First-principles data

When substitutional molybdenum on the vanadium site in Mg1 O9 Sr3 V2 [No. 164] (1 of 6 replaced) is calculated with DFT-PBEsol, the net spin moment of the cell is 0.922 μB and the largest spin moment on one atom is 0.166 μB.

We ran HSE06@PBE on Sn3GeO8 [Pmmm] and found that its theoretical widest gap near the Fermi level is 2.612 eV and its theoretical gap between filled and empty levels is 2.612 eV.

When a (110)-oriented surface of Al1 Cu1 Hf1 Ir1 [No. 216] (11.0 Å slab) is calculated with DFT (LDA), the work function is 4.38 eV.

We ran HISS on a (100)-oriented surface of Cu1 La1 Ni1 Si2 [No. 119] (6.1 Å slab) and found that its work function is 3.87 eV.

We ran DFT-HSE06 on a (001)-oriented surface of Hf1 Ta5 W6 [No. 71] (13.7 Å slab) (remark: doubtful: it includes the strain energy of another functional's geometry) and found that its surface energy is 3.18 J/m2.

We ran BLYP on the neutral selenium vacancy (next to 3 Al) in a sheet of Al1 In1 Se3 (45-site supercell) (remark: doubtful) and found that its ionization energy is 5.95 eV.

When Ni1 Ru4 Y5 [No. 123] is calculated with DFT (LDA) (remark: doubtful: it includes the strain energy of another functional's geometry), the energy of formation is -0.29 eV/atom.

When As2 Ca1 Cu6 [No. 123] is calculated with DFT-r2SCAN, the lattice constant a is 3.929 Å and the lattice constant c is 8.829 Å.

We ran DFT (LDA) on the (110) surface of AgCu7 [P4/mmm] (9.2 Å film) and found that its work function is 4.64 eV.

When a neutral Cd vacancy in K6CdTe4 [P63mc] (44-atom cell, from the pure elements) is calculated with SOGGA (remark: doubtful: it includes the strain energy of another functional's geometry), the defect formation energy is 3.29 eV.

When ordered Zr$_3$In$_{0.75}$Ga$_{0.25}$ [No. 123] is calculated with DFT-HSE06, the density of states within about 0.4 eV of the Fermi level is 0.703 states/eV per atom.

We ran PBEsol+SOC on Mg7 Ni1 O8 [No. 123] (remark: doubtful: the moment doesn't fit the electron count, so bands are partly filled on this k-mesh) and found that its largest spin moment on one atom is 1.062 μB and its largest orbital moment on one atom, in size is 0.086 μB.